thermal ALD of RuSi on Ru/Si-terminated CsCl-type RuSi(110) from Ru(C6H6)(chd), then SiH2I2, doses: 10 Pa for 2 s then 100 Pa for 10 s, with 5 s purges, chd: 1,3-cyclohexadiene by a mean-field microkinetic model on optB88-vdW//rev-vdW-DF2 (worse than guessing on published processes) (remark: this model missed its lab check; growth from the precursor alone may be false; the model has no sink for the precursor's carbon, so any that stays limits growth; some by-products' volatility is assumed; no growth of RuSi, with solid SiC favoured; that may be false, as this functional puts deposition too far uphill) -> net Ru GPC at 100 °C 0.00 atoms/nm², net Si GPC at 100 °C 0.00 atoms/nm², net Ru GPC at 300 °C 0.073 atoms/nm², net Si GPC at 300 °C 0.11 atoms/nm²
thermal ALD of Ru on Ru(0001) from Ru(acac)3, then O2, then H2, doses: 10 Pa for 2 s then 100 Pa for 10 s then 100 Pa for 10 s, with 5 s purges, acac: acetylacetonate by a mean-field microkinetic model on RPBE//rev-vdW-DF2 (worse than guessing on published processes) (remark: this model missed its lab check; the model has no sink for the precursor's carbon, so any that stays limits growth; no growth of Ru, with solid RuO2 favoured; that may be false, as this functional puts deposition too far uphill) -> net Ru GPC at 100 °C 0.00 atoms/nm²